First-principles data

orthorhombic TaNbN2 [Pmm2, #25] / DFT-HSE06 / calculated smallest direct gap: 1.264 eV
CaMg2H6 [P4/mmm], +2.4% biaxial strain in the (110) plane, other dimensions held / r2SCAN+D3(BJ)-ATM / calculated smallest direct gap: 2.900 eV